Computed values

Compound; Symmetry; Case; Method; Result
Hf3VS8; P2/m; -1% uniaxial strain along [010]; PBE+D3(BJ); "lattice constant a 6.120 Å; lattice constant b 3.485 Å; lattice constant c 11.39 Å; density 5.762 g/cm³; mean distance to the nearest neighbour 2.477 Å; shortest distance from V to its first shell of neighbours 2.411 Å"
Co1 In1 Ni1; P3m1; +1% biaxial strain in the (0001) plane; PBEsol; "lattice constant a 4.245 Å; lattice constant c 5.172 Å; density 9.563 g/cm³; mean distance to the nearest neighbour 2.527 Å; shortest distance from Co to its first shell of neighbours 2.496 Å; longest distance from Co to its first shell of neighbours 3.017 Å"